First-principles data

Sr₂SnTiO₆ (Pmm2) by PBE (remark: doubtful) → orientationally averaged effective hole mass (harmonic average) 1.172 mₑ
Sn4S7Se (P3m1), +2.4% biaxial strain in the (0001) plane by PET-MAD-S 1.6+D3(BJ) (machine-learned potential) → E_strain 12.81 meV/atom, average in-plane normal stress (+ tensile, − compressive) 3.548 GPa
TiSi₂O₆ (C2), (100)-plane biaxial strain: -0.5% by PBEsol (remark: without LO-TO splitting) → ω_max(Γ) 1088 cm⁻¹
MgHgTe₂ (P4/mmm) by MACE-MPA-0 (machine-learned potential) → atomic volume 28.8 A^3/atom
Pb₂HfZrO₆ (P4/mmm), under an applied pressure of 9 GPa by PBEsol (remark: without LO-TO splitting) → ω_max(Γ) 828 cm⁻¹
Mg6CdZnSe8 (Cmmm), -1% biaxial strain in the (100) plane by LDA → atomic volume 19.4 A^3/atom
tin carbide (P6₃mc) by HSE06@PBE → calculated minimum direct band gap 1.442 eV
Fe₇Pt₄Ni₃ (Pm) by PBE → net magnetization 1.64 μB per atom
SrGdCuO4 (I4mm) by HSEsol → largest single-site spin moment (m_max) 6.847 μ_B
tantalum disulfide, nanosheet, strained +2% along both in-plane axes by PET-OMat-S (machine-learned potential) (remark: without LO-TO splitting) → ω_max(Γ) 387 cm⁻¹
ZrW3TiC5 (R3m), at 12 GPa by optB88-vdW → calculated bandgap 0.00 eV
InAlSb₂ (P3m1), +1% (0001) biaxial strain, out-of-plane dimension fixed by PET-OMAD-S+D3(BJ) (machine-learned potential) (remark: without LO-TO splitting) → ω_max(Γ) 303 cm⁻¹